PBEsol predicts that trigonal KSnP in #156 has a θ_D from the mean sound velocity of 238.6 K.

PBEsol gives rhombohedral LaLiSTe in #166 a θ_D from the mean sound velocity of 229.1 K.

PBEsol gives monoclinic Nb4Pt in #12 a θ_D from the mean sound velocity of 338.8 K.

PBEsol predicts that Au2CaSiS4 in Pmn21 has a θ_D from the mean sound velocity of 182.8 K.

PBEsol predicts that Sc3In2N5 in R-3m has a θ_D from the mean sound velocity of 639.1 K.

PBEsol predicts that rhombohedral Ge4Te3Se in #160 has a θ_D from the mean sound velocity of 253.8 K.

PBEsol predicts that rhombohedral BaLi4As2 in #166 has a θ_D from the mean sound velocity of 342.3 K.

SevenNet-0 (machine-learned potential) gives monoclinic In3GaAs3Sb in #8 a θ_D from the mean sound velocity of 189.8 K.

r²SCAN predicts that orthorhombic Mg3NbN3 in #63 has a θ_D from the mean sound velocity of 527.9 K.

SevenNet-l3i5 (machine-learned potential) gives monoclinic Lu3S4 in #12 a θ_D from the mean sound velocity of 251.8 K.

LDA+U gives monoclinic Sr4TiSnO8 in #12 a θ_D from the mean sound velocity of 492.5 K.

HSE06 predicts that rhombohedral BaTaP2 in #166 has a θ_D from the mean sound velocity of 326.5 K.

HSE06 predicts that rhombohedral LaAu2Al in #166 has a θ_D from the mean sound velocity of 185.2 K.

PBEsol predicts that trigonal VMoP2 in #164 has a θ_D from the mean sound velocity of 674.4 K.

PBEsol gives orthorhombic TiNi5 in #65 a θ_D from the mean sound velocity of 497.0 K.

PBEsol predicts that YGaCO in P63mc has a θ_D from the mean sound velocity of 562.5 K.